Simulation summary

NaVSi2O6 (C2/c) by r²SCAN+D3 → rigidity modulus μ of the isotropic aggregate 75.8 GPa, effective isotropic Young modulus Y 190 GPa, Poisson's ratio (polycrystalline average) 0.250, elastic tensor component C11 237 GPa, elastic tensor component C12 94.3 GPa, elastic tensor component C13 56.7 GPa
Ca3Cr2Si3O12 (Ia-3d) by vdW-DF-cx → rigidity modulus μ of the isotropic aggregate 88.8 GPa, effective isotropic Young modulus Y 224 GPa, Poisson's ratio (polycrystalline average) 0.260, elastic tensor component C11 294 GPa, elastic tensor component C12 85.5 GPa, elastic tensor component C13 85.5 GPa; vs expt.: shear modulus = 92 GPa (uvarovite garnet), C11 = 304 GPa (uvarovite, garnet, single crystal, 298 K), C12 = 91 GPa (uvarovite, garnet, single crystal, 298 K)